DFT results

PdAg3 in Pnnm, (100) surface, 5.0 Å film | PBE | surface energy 0.87 J/m^2